Calculated properties

Calculations on CaCuPH in P63mc with MACE-MPA-0 (machine-learned potential) yield an energy of formation of -0.6 eV per atom. Calculations on cubic GeF4 in #217 with mBJ yield an onset of strong absorption (10 per μm) of 10.38 eV, a reflectance at 589 nm of 1.144 %, a refractive index at 589 nm of 1.240, an extinction coefficient at 589 nm of 0.000, a refractive index at 193 nm of 1.276 and an extinction coefficient at 193 nm of 0.000. Calculations on Hf6VSb2 in P-62m (at 6 GPa) with DFT (PBEsol) yield a density of states within about 0.2 eV of the Fermi level of 0.711 states/eV per atom. Calculations on V5S2 in I4/mmm with DFT (LDA) yield a calculated band gap of 0.0 eV. With DFT (PBEsol), we obtain for TaAsS in P4/nmm a density of states within about 0.2 eV of the Fermi level of 0.714 states/eV per atom. Calculations on trigonal SrCa2Te3 in #164 with HSE06+BSE yield a median energy of the optical transitions of 4.678 eV. Calculations on CaZrWO6 in P312 with DFT (r2SCAN) (remark: doubtful) yield a hole mass (harmonic mean over directions) of 4.132 m_e. Calculations on Ta3Cr4 in I4/mmm (on the lattice of Ta3Nb4) with MVS yield a net moment of 1.1 μB per atom. With hybrid DFT (HSE06), we obtain for trigonal CoCl3 in #162 a calculated smallest direct gap of 3.189 eV and a median energy of the optical transitions of 6.276 eV. With hybrid DFT (HSE06), we obtain for monoclinic PtPd2NiGe4 in #6 (remark: doubtful: it includes the strain energy of another functional's geometry) an energy of formation of -0.5 eV per atom. Calculations on monoclinic YAlCl6 in #5 (+2% biaxial strain in (001), no Poisson relaxation) with r2SCAN+rVV10 yield a calculated band gap of 5.0 eV. With DFT (PBEsol), we obtain for beta-W-type Nb3In ((001) in-plane biaxial strain of +1%) a density of states within about 0.2 eV of the Fermi level of 1.552 states/eV per atom, an energy relative to the unstrained cell of 2.355 meV/atom and a mean in-plane stress, positive in tension of 2.412 GPa.